The (100) surface of Ca2Zn3 (P4/mbm) (10.6 Å film) was studied in r2SCAN, where its average nearest-neighbor distance equals 2.783 angstrom, its vertical distance between the film's topmost and bottommost nuclei equals 9.810 angstrom and its shortest nearest-neighbor distance equals 2.555 angstrom.
tetragonal Pb4MgS5 (I4) was studied in WC (remark: doubtful: it includes the strain energy of another functional's geometry), where its formation enthalpy equals -0.84 eV atom⁻¹.
tetragonal HfZrTa2Ge2 (I4mm) was studied in r2SCAN+rVV10+SOC, where its mean density of states in a window of roughly ±0.4 eV centred on EF equals 0.449 states/eV per atom.
Within r2SCAN, RbAgHgSe2 (C2/m) is found to have a CBM effective mass of 0.13 m_0.
the hexagonal BaPdO3 (11-20) surface (P63mc) (11.3 Å film) was studied in HSE06, where its ionisation energy equals 5.87 eV.
orthorhombic MgZn2CdO4 (Pmmm) was studied in SevenNet-0 (machine-learned potential), where its bulk modulus B0 equals 166 GPa.
Within BEEF-vdW, cubic ScPtNiSn (F-43m) is found to have a mean density of states in a window of roughly ±0.4 eV centred on EF of 0.600 states/eV per atom.
Within r2SCAN, orthorhombic ordered Hf0.5Zr1.5N (Cmmm) is found to have a lattice constant a of 7.594 angstrom, a cell length b of 7.661 angstrom and a unit-cell edge length c of 6.578 angstrom.
Within PBEsol, the point defect Cd_Bi in tetragonal FeBi2 (I4/mcm) (1 in 16) (remark: doubtful) is found to have a total spin moment per cell of 18.55 μB.
The point defect B_i[0] in trigonal Zn2Al3 (P-3m1) (35-atom cell, Al-rich) was studied in r2SCAN+rVV10, where its energy of formation equals 0.60 eV.
The (100) surface of Na2CN2 (C2/m) (11.8 Å film) was studied in r2SCAN, where its EA equals 1.33 eV.
hexagonal Hf2NiAl3 (P63/mmc) was studied in PBEsol, where its mean density of states in a window of roughly ±0.4 eV centred on EF equals 0.831 states/eV per atom.
Within r2SCAN+rVV10, rhombohedral InSbGeTe4 (R3m) is found to have a lattice constant a of 4.257 angstrom, a unit-cell edge length c of 40.71 angstrom, a ρ of 6.390 g/cm3, an average nearest-neighbor distance of 2.948 angstrom and an average interlayer distance d of 13.57 angstrom. When InSbGeTe4 (trigonal) is measured, the density is 6.4722 g/cm³ (X-ray density from lattice parameters).
A neutral In vacancy in RhPdCuIn (F-43m) (32-atom cell, from the pure elements) was studied in LDA (remark: doubtful), where its energy of formation equals 3.76 eV.
Within LDA, YGaI4 (C2/m) is found to have a mh* (harmonic average over directions) of 0.505 m_0, a Voigt–Reuss–Hill shear modulus of 9.95 GPa, an isotropic Young's modulus in the Voigt–Reuss–Hill (VRH) scheme of 25.18 GPa and a νH of 0.265.
monoclinic MnCrAl2B2 (C2/m) was studied in TM (remark: doubtful: it includes the strain energy of another functional's geometry), where its formation enthalpy equals -0.37 eV atom⁻¹.